Computed values

## Mo (molybdenum) (Im-3m), strained along the (110) plane normal, no lateral cell relaxation
DFT (r2SCAN) results
remark: past the first instability in r2SCAN
length of the most stretched Mo–Mo bond at 21% tensile strain: 3.123 angstrom
length of the most stretched Mo–Mo bond at 24% tensile strain: 3.181 angstrom
length of the most stretched Mo–Mo bond at 27% tensile strain: 3.239 angstrom
length of the most stretched Mo–Mo bond at 30% tensile strain: 3.298 angstrom
length of the most stretched Mo–Mo bond at 33% tensile strain: 3.357 angstrom
length of the most stretched Mo–Mo bond at 36% tensile strain: 3.416 angstrom

## reaction AlI* → Al* + I* on Al-terminated θ-CuAl2(001)
RPBE//rev-vdW-DF2 results
remark: this method puts whole depositions too far uphill
ΔE_rxn (species adsorbed separately): -0.20 eV

## H2O* → OH* + H* on the Mo/N-terminated β-Mo2N(001) surface
optB88-vdW//rev-vdW-DF2 results
remark: the same calculation in rev-vdW-DF2 missed its lab check
activation energy from the adsorbed reactant: 0.57 eV
energy of the activated complex relative to the reactant in the gas phase: -0.26 eV

## BN (boron nitride) (F-43m), B-site Ca at the (111) ISF, charge state -1
DFT (r2SCAN) results
Bader charge on Ca at the site closest to the fault plane: 1.32 e
nearest-neighbour distance of Ca at the site closest to the fault plane: 1.982 angstrom
Bader charge of Ca far from the fault: 1.30 e
shortest interatomic distance to Ca at a site far from the fault: 1.953 angstrom

## P2* → 2 P* on Al/Sc-terminated Al3Sc(111)
rev-vdW-DF2 results
P···P distance in the TS, breaking bond: 3.53 angstrom
magnitude of the imaginary frequency at the transition state in the rigid-slab approximation: 55 cm^-1
net Bader charge of the adsorbate at the transition state: -3.01 e
change in forward activation energy on including zero-point energy: -0.01 eV

## reaction Ti(CH3)Cl3* + Si* → Ti(CH3)Cl2* + SiCl* on Si-terminated C49-TiSi2(021) (axes a < c < b)
harmonic transition-state theory on RPBE//rev-vdW-DF2 results
remark: the surface itself rearranges
common logarithm of the rate constant of the back reaction in s⁻¹ per site, at 300 °C and unit coverages: 5.2

## wurtzite-structure GaN with 33.3% of its cation sites occupied by Lu, (0001) film, -1% biaxial strain, one Ga32Lu16N48 SQS, single-domain
DFT (PBEsol) results
remark: not checked against measurements
elastic modulus C11: 255 GPa
elastic modulus C12: 134 GPa
elastic modulus C13: 119 GPa
elastic modulus C33: 231 GPa
elastic modulus C44: 61 GPa

## cluster of 6 Sb atoms on W(110), lowest total energy among the structures sampled, no cluster-surface reaction
RPBE results
remark: the same calculation in r2SCAN+rVV10 missed its lab check
Eb = [n E_adatom/slab − E_cluster/slab − (n − 1) E_slab]/n: -0.17 eV
adatom detachment energy (one atom, final state an isolated adatom): -0.10 eV
mean adsorption energy per atom relative to free atoms (positive = exothermic): 4.00 eV
energy to split into supported clusters of 3 and 3 atoms: -0.04 eV

## SiI3CH3 on Si-terminated TiSi(210) (b < c < a setting)
RPBE//rev-vdW-DF2 results
remark: the same calculation in rev-vdW-DF2 missed its lab check; an adsorbate has partly split; some starts fell apart, so it may be short-lived
adsorption energy (negative values indicate binding): -0.32 eV
E_f (vs. CH4(g), SiH4(g), HI(g), H2(g)): -1.90 eV

## uncoated Cu2O(111) substrate, ordered monolayer of the carboxylic acid C12H24O2 (R-COOH → RCOO* + H*, R = undecyl, H* on a surface anion), 3.23 × 10¹⁴ molecules/cm², 1 per cell
r2SCAN+rVV10 on rev-vdW-DF2 geometries results
remark: not checked against measurements; a non-stoichiometric surface may be more stable; protons moved, so the layer isn't quite the equation's product; includes a rearrangement of the surface
energy change per molecule on reaction of the gas with the uncoated surface (negative if energy is released): -2.40 eV

## non-crystalline Ga-Zn oxide of metal composition Ga:Zn = 1:2, O atom (of a hydroxyl; neighbours Zn at 2.00 Å (which has 4 O), Zn at 2.06 Å (4 O), Zn at 2.08 Å (4 O); H at 0.970 Å; 0.97 Å from the defect) at interstitial H (charge -1; as a hydroxyl; nearest metals Zn at 2.4 Å, Ga at 2.5 Å, Zn at 2.5 Å, Zn at 2.5 Å and Ga at 3.0 Å)
HSE06 on r2SCAN geometries results
remark: such values missed their lab check; a learned potential made the glass; metals trap two of the electrons, and in HSE06 such forms are almost never as stable as charge +1
C_Q (e²qQ/h) of ¹⁷O: -6.31 MHz
quadrupolar asymmetry parameter ηQ: 0.33

## aqueous conversion of [Cu(C2H6O2)(H2O)5]²⁺ (octahedral, doublet, ligand bound by 1 alcohol OH, protonated at alcohol O and coordinated alcohol O) to [Cu(C2H6O2)(H2O)4]²⁺ (square pyramidal, doublet, ligand bound by 1 alcohol OH, protonated at alcohol O and coordinated alcohol O), balanced by liquid water; ligand, in any protonation state: ethylene glycol
r2SCAN-D4/SMD//B3LYP-D4 with no outer waters results
remark: not checked against measurements
standard Gibbs energy change at 25 °C: 13.1 kJ/mol

## a Ge dangling bond (backed by two Ge and one O) near the interface of HfO2 on Ge(001), 0.3 Å into the Ge from interface 2, the lower (001) face of Ge against HfO2, Fermi level at the VBM of Ge, against H2 molecules
DFT (r2SCAN) results
remark: one site in one model; not checked against measurements
formation energy relative to the H-passivated site (q = +1): 1.14 eV
formation energy relative to the H-passivated site (q = 0): 0.71 eV
formation energy relative to the H-passivated site (q = -1): 0.56 eV

## two-atom system of uncharged Mn and Ir in free space, spin treatment: unrestricted, state: lowest found
scalar-relativistic r2SCAN results
excess of α over β electrons at an interatomic distance of 0.7 Å: 4
excess of α over β electrons at an interatomic distance of 0.8 Å: 4
excess of α over β electrons at an interatomic distance of 0.9 Å: 4
excess of α over β electrons at an interatomic distance of 1 Å: 4
excess of α over β electrons at an interatomic distance of 1.1 Å: 4
excess of α over β electrons at an interatomic distance of 1.2 Å: 2

## amorphous InGaZnO4 (cooled at 270 K/ps), H atom (of a hydroxyl; nearest O at 0.976 and 1.85 Å; its O has In at 2.31 Å (which has 4 O), In at 2.40 Å (6 O), In at 2.46 Å (7 O), In at 2.57 Å (6 O)) at interstitial H (charge -1; as a hydroxyl; nearest metals Zn at 2.3 Å, In at 2.5 Å, In at 2.6 Å, In at 2.7 Å and In at 2.9 Å)
HSE06 on r2SCAN geometries results
remark: such values missed their lab check, which had only other elements; a learned potential made the glass; metals trap two of the electrons, and in HSE06 such forms are almost never as stable as charge +1
electric quadrupole coupling constant C_Q of the ²H nucleus: 0.265 MHz
quadrupolar asymmetry parameter ηQ: 0.02

## an extra Rh atom in amorphous Al2O3, charge +2, Fermi level at mid-gap, mean over cells' lowest sites
HSE06 on r2SCAN geometries results
remark: not checked against measurements; a learned potential made the glass
solution energy relative to a free Rh atom: -1.71 eV

## P21/c monoclinic Hf0.5Zr0.5O2 with cation-site La (6.25%) and anion-site F (3.12%), no applied stress, one SQS realization with cell contents Hf15Zr15La2O62F2
DFT (PBEsol) results
remark: not checked against measurements
energy above the polar orthorhombic phase (Pca2_1): -38.4 meV per formula unit

## gaseous SiHF2Br, name: bromodifluorosilane
ωB97M-V//ωB97X-D3(BJ) results
vertical ionization potential: 11.63 eV
adiabatic ionization potential: 11.09 eV

## Σ3 (111)[1-10] symmetric tilt grain boundary in rock-salt MgO
DFT (r2SCAN) results
remark: not checked against measurements
grain-boundary energy, γGB: 0.692 J m⁻²
excess volume normalized by grain boundary area: 0.12 angstrom

## Ru adatom on RuSi(111) (CsCl-type, Si-terminated), ideal bulk truncation, energetically most favorable termination
r2SCAN + transition-state theory with r2SCAN vibrations results
remark: this method missed its lab check on pure metals' adatoms; this ideal face wouldn't be stable in equilibrium
log10 of the surface-defect hopping diffusivity in cm²/s at 300 °C: -20.2
log10 of the surface mass-transport diffusivity δD (cm³/s) at 100 °C, stoichiometric crystal: -54.6
log10 of the surface mass-transport diffusivity δD (cm³/s) at 300 °C, stoichiometric crystal: -39.1
log10 of the surface mass-transport diffusivity δD (cm³/s) at 400 °C, stoichiometric crystal: -34.7

## bond scission of adsorbed CHNH2 that gives CHNH* and H* on rhodium (111)
optB88-vdW//rev-vdW-DF2 results
remark: not checked against measurements
ΔE_rxn (species adsorbed separately): -0.03 eV

## the gas-phase reaction Si(tBu)F3 → SiHF3 + Me2C=CH2
r2SCAN-D4//PBE0-D3(BJ) results
remark: not checked against measurements
ΔH‡_298K for a single step: 322.6 kJ/mol

## *CoI → *Co + *I on the mixed Co/Si-terminated CoSi(100) surface
rev-vdW-DF2 results
remark: this method puts whole depositions too far uphill
ΔE_rxn (species adsorbed separately): 0.77 eV

## β-gallium(III) oxide (C2/m), Ni_Ga, octahedral Ga site, charge -1, 2 unpaired electrons, no free-carrier scattering, averaged over directions
HSE06 (partly with r2SCAN force constants) + T-matrix and Boltzmann transport results
remark: the same calculation in r2SCAN missed its lab check on dopants that give free carriers; the defect's scattering is probably a little low; leaves out scattering by the defect's spin or reorientation
lattice thermal conductivity at room temperature for a defect concentration of 1 × 10¹⁷ cm⁻³: 16.2 W m⁻¹ K⁻¹
lattice component of the thermal conductivity at room temperature with 1 × 10¹⁸ defects per cm³: 16.2 W m⁻¹ K⁻¹
κL at room temperature with 1 × 10¹⁹ defects/cm³: 16.2 W m⁻¹ K⁻¹
κL at room temperature with 1 × 10²⁰ defects/cm³: 15.9 W m⁻¹ K⁻¹
lattice thermal conductivity (LTC) with 1 × 10^21 defects/cm^3 at room temperature: 13.6 W m⁻¹ K⁻¹